Calculated properties

GaSnSb in P63/mmc, (10-10) surface by r2SCAN+rVV10 -> E<sub>vac</sub> − E<sub>F</sub> 4.58 eV